DFT results

* BaHCl (P4/nmm): HSE06 computed min. direct gap 4.53 eV, crystallographic density D$_{x}$ 4.11 g/cm³, formation energy with respect to competing phases -32 meV per atom; vs measured: density 4.15 g/cm³ (PbFCl type)
* CsPbBiBr$_{6}$ (P2$_{1}$): HSE06 computed min. direct gap 3.90 eV